Calculated properties

Calculations on an In atom (with a share of the trapped electrons; neighbours O at 2.06, 2.18 and 2.19 Å; nearest metal In at 2.74 Å; 4.54 Å from the defect) at interstitial H (charge -1; as a hydroxyl; nearest metals Zn at 2.4 Å, Zn at 2.5 Å, Ga at 2.5 Å, In at 2.8 Å and Ga at 3.0 Å) in amorphous phase of In-Ga-Zn-O with 2:1:3 cation stoichiometry with HSE06 on r²SCAN geometries (remark: such values missed their lab check, which had only other elements; a learned potential made the glass; metals trap two of the electrons, and in HSE06 such forms are almost never as stable as charge +1; includes a lasting rearrangement of the glass) yield a ¹¹⁵In nuclear quadrupole coupling constant (C_Q) of -353 MHz and an EFG asymmetry parameter η of 0.87. With DD-PBE0 on HSE06 geometries, we obtain for Pd$_{\mathrm{Si}}$ in β-Si$_{3}$N$_{4}$ (charge -2, spin 1, about Cs symmetry, nucleus: Si with 4 N at 1.64 to 1.77 Å, 2.95 Å from the atom with the most spin, mean of 2 alike) a spin-up minus spin-down electron count in the atom's Voronoi cell of 0.013 electrons. With rev-vdW-DF2, we obtain for monolayer HfSSe on monolayer HfS$_{2}$, S-Hf-Se from the bottom, in the stacking halfway between AbC AbC and AbC BcA (atomic planes listed from the bottom, A/B/C for anions, layers strained to share one in-plane unit cell) (remark: not checked against measurements) an electrostatic potential difference (vacuum above minus vacuum below) of -2.8 mV. With binary-encounter-Bethe (BEB) theory on G0W0 levels//ωB97X-D3(BJ), we obtain for gaseous AlOBr (name: bromooxoaluminium) (remark: not checked against measurements) an E(σ$_{max}$) for electron-impact ionization of 68 eV. Calculations on initially bare Si(111), with adatoms and rest atoms (2×2), after adsorbing 7.8 Br per nm² (1.53 nm² cell) with r²SCAN+rVV10 (remark: a rebuilt layer, which a real surface needn't reach) yield an initial-state mean Bader charge of the surface silicon atoms that go on to bond 1 added Br of 0.01 e, an average Bader charge on surface Si atoms with 1 added Br, after surface modification of 0.60 e, an average backbond length to Si before the modification for surface Si bound to 1 of the added Br (intact backbonds only) of 2.394 Å and a final mean length of surviving Si–Si back bonds at surface Si coordinated by 1 added Br of 2.346 Å. Calculations on N on C's site next to N on C's site in 4H-SiC (space group P63mc) (in its lowest form at each charge) with HSE (remark: the pair may not be bound; not checked against measurements) yield a hydrostatic strain-induced shift in formation energy for charge state q = +2 at ΔV/V = -1.5%, with E$_{F}$ at the valence band maximum of -115 meV, a hydrostatic strain-induced shift in formation energy for charge state q = +2 at ΔV/V = +1.5%, with E$_{F}$ at the valence band maximum of 112 meV, a strain-induced shift in formation energy under -2% in-plane biaxial strain on (001), q = +2, E$_{F}$ = E$_{VBM}$ of -103 meV, a strain-induced shift in formation energy under +2% in-plane biaxial strain on (001), q = +2, E$_{F}$ = E$_{VBM}$ of 416 meV, a ΔE$_{form}$ (-1% strain, uniaxial stress ∥ [100], q = +2, E$_{F}$ at VBM, most stable orientation) of 82 meV and a ΔE$_{form}$ (+1% strain, uniaxial stress ∥ [100], q = +2, E$_{F}$ at VBM, most stable orientation) of 116 meV. Calculations on an O atom (bonded to 2 In, 1 Ga and 1 Zn; 3.93 Å from the defect) at an O vacancy (charge +2; the missing O was bonded to 2 In and 1 Zn; nearest metals In at 2.3 Å, Zn at 2.6 Å, Zn at 2.8 Å, In at 2.9 Å and Zn at 3.2 Å) in amorphous In-Ga-Zn oxide (In:Ga:Zn = 2:1:2) with r²SCAN (remark: not checked against measurements; a learned potential made the glass; without the cell's charged background, about 0.2 eV higher per unit of positive charge; with the core hole its sign may differ) yield an O 1s binding energy shift without final-state effects, relative to the O average in the defect-free film of 0.24 eV and an initial-state chemical shift of the O 1s XPS binding energy from the same atom's defect-free value of -0.24 eV. With HISS, we obtain for N$_{\mathrm{Se}}$ in 2H-WSe$_{2}$ (total magnetic moment 1 μB for q = 0 and 0 μB for q = -1) a generalised configuration coordinate offset ΔQ between the 0 and -1 charge states of 0.85 amu^½ Å and a largest atom displacement on changing charge state, 0/-1 of 0.04 Å. Calculations on a nearest-neighbor P$_{\mathrm{N}}$–N$_{\mathrm{i}}$ pair in GaN (charge 0, spin 1/2, about Cs symmetry, nucleus: Ga with 4 N at 1.91 to 1.96 Å, 4.7 Å from the atom with the most spin, mean of 2 alike) with r²SCAN on HSE06 geometries yield a ⁶⁹Ga nuclear quadrupole coupling eQV_zz/h of 8.03 MHz and a spin-up minus spin-down electron count in the atom's Voronoi cell of 0.004 electrons. Calculations on an O atom (bonded to 2 Si at 1.62 Å with an angle of 132°; 3.2 Å from the defect's centre; 4.8 Å into the amorphous SiO2 from the other interface) at interstitial H (charge -1; 3.8 Å into the amorphous SiO2 from the interface) in a stack of SiO$_{2}$ film on the Si(001) substrate in model 2 with r²SCAN ΔSCF on HSE06 geometries (remark: atoms' shifts narrowly missed their lab check; one small model of the interface) yield an O 1s core-level shift with respect to the mean binding energy in the interior of a-SiO$_{2}$ without the defect of -0.56 eV. With r²SCAN with half a core hole, we obtain for an O atom (neighbours Ga at 1.81 Å (which has 4 O), In at 2.11 Å (6 O), In at 2.34 Å (5 O); 3.36 Å from the defect) at an O vacancy (charge +2; the missing O was bonded to 1 Ga and 2 Zn; nearest metals Zn at 2.3 Å, Ga at 2.3 Å, Ga at 3.0 Å, Zn at 3.2 Å and Ga at 3.8 Å) in low-density amorphous InGaZnO$_{4}$ (5.53 g/cm³) (remark: such values missed their lab check; a learned potential made the glass; includes a lasting rearrangement of the glass) an O K-edge XANES onset shift (same atom, with defect minus without) of -0.16 eV and a defect-induced shift of the same atom's O K-edge absorption centroid of 0.15 eV. Calculations on gaseous CoCp(CO)(thf) (name: carbonyl(cyclopentadienyl)(tetrahydrofuran)cobalt) with ωB97M-V//ωB97X-D3(BJ) (remark: not checked against measurements; a ground state's spin is unsure) yield an IP_ad of 5.77 eV. With rev-vdW-DF2, we obtain for the band of the O-H stretch of hydrogen-bonded OH bonded to Si (the higher in wavenumber of 2 such; one mode per cell) at the reacting site after the step Ge-O-H* + HfCl4 → Ge-O-HfCl3* + HCl (earlier: GeCl4 binds at O-H and loses Cl as HCl, then H2O replaces the grafted group's Cl with OH, releasing HCl (three times)) on hydroxylated α-cristobalite SiO$_{2}$(101) (single silanols, 4.9 OH/nm²) (cell area 1.6 nm²) (remark: the product may have lower forms) an average bond length for the stretching mode of 0.988 Å. Calculations on an O atom (neighbours Zn at 1.95 Å (which has 4 O), Zn at 1.95 Å (4 O), Zn at 1.98 Å (4 O), Zn at 2.06 Å (5 O)) in amorphous ternary oxide containing gallium and zinc in a mole ratio of 1 to 5 (quenched sample no. 2, free of defects, convolved with a 1 eV broadening function, energies calibrated on the observed peak of ZnO) with r²SCAN with half a core hole (remark: not checked against measurements; a learned potential made the glass) yield an O K-edge absorption cross section at the 1st of 3 peaks of 0.88 Mb, an absolute height of the 2nd of 3 peaks in the oxygen K-edge absorption spectrum of 1.23 Mb and an O K-edge absorption cross section at the 3rd of 3 peaks of 0.77 Mb. Calculations on an N vacancy near the interface of pseudomorphic Al$_{0.5}$Ga$_{0.5}$N on GaN(0001) (6.1 Å into GaN from interface 2, N-face GaN (000-1) / Al$_{0.5}$Ga$_{0.5}$N, 4-fold Ga coordination) with HSE (remark: one site in one model; a metastable level; this method missed its lab check) yield a trap energy E$_{T}$ − E$_{v}$ in GaN band-edge reference, vertical transition +2 → +1 of 1.36 eV, a lattice relaxation energy following the vertical +2 → +1 transition of 0.94 eV, a trap energy E$_{T}$ − E$_{v}$ in GaN band-edge reference, vertical transition +1 → +2 of -0.40 eV, a lattice relaxation energy following the vertical +1 → +2 transition of 0.82 eV and a mass-weighted structural difference between the equilibrium geometries in charge states +2 and +1 of 3.7 amu^½ Å. Calculations on one CH4 molecule in As$_{2}$Se$_{3}$ glass (at the bottleneck of one simulation cell, centered 1.76 Å from the nearest atom of the unperturbed glass, shortest guest–host contact H···As 2.49 Å) with transition-state theory on r²SCAN+rVV10 (remark: not checked against measurements; a learned potential made the glass; one of the path's saddles is unconfirmed, so the barrier may be too low; a lower path may be missing; uncertain by an order of magnitude or more; a real film may be far more permeable) yield a log_10 of the 25 °C dilute-gas permeability through that cell, expressed in mol s⁻¹ m⁻¹ Pa⁻¹ of -34.0, a log_10 of the 200 °C dilute-gas permeability through that cell, expressed in mol s⁻¹ m⁻¹ Pa⁻¹ of -26.8 and a log_10 of the 400 °C dilute-gas permeability through that cell, expressed in mol s⁻¹ m⁻¹ Pa⁻¹ of -23.1. With LAK on r²SCAN geometries, we obtain for an O atom (bonded to 2 In and 2 Ga; 3.99 Å from the defect) at an O vacancy (charge 0; the missing O was bonded to 2 In and 2 Ga; nearest metals Ga at 1.7 Å, Ga at 1.8 Å, In at 2.0 Å, In at 2.4 Å and In at 3.5 Å) in amorphous In-Ga-Zn oxide (In:Ga:Zn = 3:2:1) (remark: such values missed their lab check; a learned potential made the glass; includes a lasting rearrangement of the glass) a ¹⁷O C_Q of -2.59 MHz. Calculations on a Zn atom (bonded to 3 O and 1 H; to 4 O without the defect; 1.75 Å from the defect) at interstitial H (charge -1; as H on metal; nearest metals Zn at 1.6 Å, Zn at 1.8 Å, Ga at 3.2 Å, Ga at 3.4 Å and Zn at 3.5 Å) in amorphous ternary oxide containing gallium and zinc in a mole ratio of 1 to 2 with HSE06 on r²SCAN geometries (remark: such values missed their lab check; a learned potential made the glass; usually not the lowest form at this charge; includes a lasting rearrangement of the glass) yield a nuclear quadrupole coupling constant C_Q of ⁶⁷Zn of 45.0 MHz. Calculations on Hf on Al's site next to a vacancy of O in θ-Al2O3 (space group C2/m) (charge 0, spin 1/2, on the Al site with 6 O at a mean 1.93 Å and the O site with 3 Al at a mean 1.79 Å, about Cs symmetry) with DD-PBE0 on HSE06 geometries yield a total spin population on the Al atoms of 0.28 electrons, a total spin population on the Hf atoms of 0.48 electrons and a total spin population on the O atoms of 0.23 electrons. With r²SCAN, we obtain for an In dangling bond (backed by two P and one O) with Si in place of the In near the interface of Al2O3 on In-terminated InP(001) (0.4 Å below interface 1 on the InP side, top Al$_{2}$O$_{3}$/cation-terminated InP(001) interface) (remark: one site in one model; shallow levels aren't counted; the defect moves or rebonds away from this site) a stable charge state q at E$_{F}$ = E$_{V}$ (InP) of 2 e and a q(E$_{F}$ = E$_{CBM}$), InP of 0.00 e. Calculations on the reaction O(surface) + Br2(g) → 2 Br(surface) + 1/2 O2(g) on originally bare rutile-type GeO$_{2}$(110) slab with 3.7 O nm⁻² removed and 2 Br added in place of each (1.07 nm² surface cell) with r²SCAN+rVV10 (remark: not checked against measurements; a rebuilt layer, which a real surface needn't reach; sensitive to the slab's thickness; this coverage is unstable against its neighbours, or a lower structure was missed) yield a coverage-averaged reaction energy, 0 → this coverage of 0.78 eV. With r²SCAN+rVV10, we obtain for a Cl atom (bonded to Mo, and to Ga of the surface; one of 2 alike) of intact adsorbed MoO2Cl2 on bare β-Ga2O3(010) (coverage 0.73 per nm²) (remark: the surface is metastable, as it has a lower form; at best metastable, as a reacted form is lower) a r(Cl-Mo) of 2.56 Å, a Cl(adsorbate)-Ga(surface) bond distance of 2.29 Å and a vertical offset Δz from the highest non-H atom of the pre-adsorption surface of 1.9 Å. Calculations on SiH$_{3}$Cl* decomposition to SiH$_{2}$Cl* + H* over Co/Si-terminated CoSi(100) with 13.7 atoms/nm² of predeposited silicon (surface cell area 1.17 nm²) with harmonic transition-state theory on RPBE//rev-vdW-DF2 yield a 300 °C reverse rate constant per site at unit coverages, log10(k/s⁻¹) of -4.8 and a log10 γ at 300 °C, γ = reaction probability per gas-surface collision of -11.9. With r²SCAN+rVV10//rev-vdW-DF2, we obtain for the reaction Sc(acac)3* → Sc(CH3C(O)CHC(CH2)O)(acac)2* + H* on Al/Sc-terminated Al3Sc(111) precovered with 10.3 Sc per nm² (2.03 nm² cell, acac: acetylacetonate) (remark: the same calculation in rev-vdW-DF2 missed its lab check on clean surfaces' barriers; the surface itself rearranges; may include the slab's own magnetism; it may split as it lands) an energy barrier for the surface reaction from the adsorbed initial state of 0.64 eV.